Simulation summary

ωB97M-V/SMD//B3LYP-D4 with 12 explicit outer waters predicts that the aqueous equilibrium [Si(C3H2O4)(OH)3]⁻ + H2O ⇌ [Si(C3H2O4)(OH)4]²⁻ + H⁺ (ligand, in any protonation state: malonate) (remark: this method missed its lab check; the method's mean absolute error on like measurements is 1.6 log units; a species often fell apart among outer waters) has a pK_a at 25 °C of 9.0 and a ΔG° of reaction at 25 °C of 51.2 kJ mol⁻¹.
ωB97M-V/C-PCM//B3LYP-D4 with no outer waters and a literature proton hydration energy gives [Mg(OH)(H2O)5]⁺(aq) = [Mg(OH)2(H2O)4](aq) + H⁺(aq) (remark: the same calculation in ωB97M-V/SMD missed its lab check) a pK_a at 25 °C of 14.6.
r2SCAN-D4/SMD//B3LYP-D4 with 12 explicit outer waters predicts that the dissociation of [SiF4(OH)(H2O)]⁻ into [SiF4(OH)2]²⁻ and H⁺ in water (remark: the same calculation in ωB97M-V/SMD missed its lab check; the method's mean absolute error on like measurements is 2.6 log units) has a pK_a at 25 °C of 8.2.
ωB97M-V/SMD//B3LYP-D4 with 12 explicit outer waters gives the aqueous-phase deprotonation reaction [Ce(HO2)(H2O)6]²⁺ → [Ce(HO2)(OH)(H2O)5]⁺ + H⁺ (ligand, in any protonation state: peroxide) (remark: this method missed its lab check; the method's mean absolute error on like measurements is 1.6 log units) a pK_a at 25 °C of 8.4 and a ΔG° of reaction at 25 °C of 48.1 kJ mol⁻¹.
LC-ωPBE-D3(BJ)/SMD//B3LYP-D4 with no outer waters and a literature proton hydration energy predicts that the solution equilibrium C6H6O2 ⇄ C6H5O2⁻ + H⁺ (solvent: water) (ligand, in any protonation state: catecholate) (remark: the same calculation in ωB97M-V/SMD missed its lab check; the method's mean absolute error on like measurements is 3.8 log units) has a pK_a at 25 °C of 14.3.
r2SCAN-D4/SMD//B3LYP-D4 with 12 explicit outer waters gives the aqueous-phase deprotonation reaction [Ni(C6H5N3)(H2O)5]²⁺ → [Ni(C6H4N3)(H2O)5]⁺ + H⁺ (ligand, in any protonation state: benzotriazole) (remark: the same calculation in ωB97M-V/SMD missed its lab check; the method's mean absolute error on like measurements is 2.6 log units) a pK_a at 25 °C of 1.1.
LC-ωPBE-D3(BJ)/SMD//B3LYP-D4 with no outer waters and a literature proton hydration energy predicts that the reaction [Ge(HPO4)(OH)3]⁻ + H2O ⇌ [Ge(HPO4)(OH)4]²⁻ + H⁺ in aqueous solution (ligand, in any protonation state: phosphate) (remark: the same calculation in ωB97M-V/SMD missed its lab check; the method's mean absolute error on like measurements is 4.1 log units) has a pK_a at 25 °C of 10.3.
PBE0-D3(BJ)/SMD//B3LYP-D4 with no outer waters and a literature proton hydration energy predicts that the formation of the [MoO(OH)4]⁻ anion by H⁺ release from aqueous [MoO(OH)3(H2O)] (remark: the same calculation in ωB97M-V/SMD missed its lab check; the method's mean absolute error on like measurements is 4.1 log units) has a pK_a at 25 °C of 4.1.